Simulation summary

Calculations on Cr<sub>Fe</sub> in hexagonal BaFe<sub>2</sub>Al<sub>9</sub> in P6/mmm (1 in every 4 substituted) with DFT (PBEsol) yield a density of electronic states g(E) within roughly 0.4 eV on either side of the Fermi level of 0.519 states/eV per atom, a spin polarization near the Fermi level of -20.35 %, a total spin moment m<sub>s</sub> of the cell of 3.309 Bohr magnetons and a highest spin magnetic moment among all atomic sites of 1.613 Bohr magnetons.

With DFT-LDA, we obtain for the (11-20) surface of MnBi in P63/mmc (6.5 Å film) a density of electronic states g(E) within roughly 0.4 eV on either side of the Fermi level of 0.625 states/eV per atom, a spin polarization near the Fermi level of -23.07 % and a highest spin magnetic moment among all atomic sites of 4.249 Bohr magnetons.

Calculations on hexagonal YRu<sub>3</sub>B<sub>2</sub> in P6/mmm with WC yield a density of electronic states g(E) within roughly 0.4 eV on either side of the Fermi level of 0.685 states/eV per atom.

With r2SCAN meta-GGA, we obtain for neutral V<sub>Ag</sub> (site 2 of 3) in hexagonal Au<sub>3</sub>Ag<sub>5</sub> in P-6m2 (24 atoms/cell) a density of electronic states g(E) within roughly 0.4 eV on either side of the Fermi level of 0.276 states/eV per atom.

Calculations on ZrSeTe in P-6m2 with r2SCAN+rVV10 yield a density of electronic states g(E) within roughly 0.4 eV on either side of the Fermi level of 0.388 states/eV per atom.

With optB88-vdW, we obtain for Sb<sub>Te</sub> in rhombohedral PtTe in R-3m (doped with 25% antimony) a density of electronic states g(E) within roughly 0.4 eV on either side of the Fermi level of 0.492 states/eV per atom.

Calculations on tetragonal Ga<sub>2</sub>BiSb in P4mm with DFT (PBE) yield a density of electronic states g(E) within roughly 0.4 eV on either side of the Fermi level of 0.359 states/eV per atom and an excess enthalpy over a mechanical mixture of P4/nmm GaBi and P4/nmm GaSb of 1.523 meV atom⁻¹.

With DFT-LDA, we obtain for Cu<sub>Ni</sub> in cubic ScNi<sub>2</sub> in Fd-3m (doped with 25% copper) a density of electronic states g(E) within roughly 0.4 eV on either side of the Fermi level of 0.641 states/eV per atom.

Calculations on As<sub>Si</sub> in monoclinic Ti<sub>2</sub>SiGe in C2/m (doped with 12.5% arsenic) with r2SCAN meta-GGA (remark: doubtful: this method may have relaxed the cell to another structure than the given one) yield a density of electronic states g(E) within roughly 0.4 eV on either side of the Fermi level of 0.531 states/eV per atom.

Calculations on hexagonal TiCoSi in P-62m with DFT (PBEsol) yield a density of electronic states g(E) within roughly 0.4 eV on either side of the Fermi level of 0.738 states/eV per atom.

Calculations on a neutral S-on-Se antisite (site 2 of 3) in PtSeS in P3m1 (36-atom cell) with rev-vdW-DF2 yield a density of electronic states g(E) within roughly 0.4 eV on either side of the Fermi level of 0.213 states/eV per atom.

Calculations on Hf3CN2 in P-3m1 with r2SCAN meta-GGA yield a density of electronic states g(E) within roughly 0.4 eV on either side of the Fermi level of 0.233 states/eV per atom.

Calculations on trigonal PbCdSnTe<sub>3</sub> in P3m1 with r2SCAN meta-GGA yield a density of electronic states g(E) within roughly 0.4 eV on either side of the Fermi level of 0.107 states/eV per atom.

With DFT-LDA, we obtain for hexagonal NaPt<sub>3</sub>B in P6/mmm a density of electronic states g(E) within roughly 0.4 eV on either side of the Fermi level of 0.289 states/eV per atom.

With PBEsol+D3(BJ), we obtain for tetragonal ZnCdO<sub>2</sub> in P4/mmm a density of electronic states g(E) within roughly 0.4 eV on either side of the Fermi level of 0.139 states/eV per atom and an excess enthalpy over a mechanical mixture of Fm-3m CdO and Fm-3m ZnO of 113.9 meV atom⁻¹.

With DFT (PBEsol), we obtain for neutral Nb<sub>Ti</sub> in trigonal TiNbAlC in P-3m1 (32 atoms/cell) a density of electronic states g(E) within roughly 0.4 eV on either side of the Fermi level of 0.340 states/eV per atom.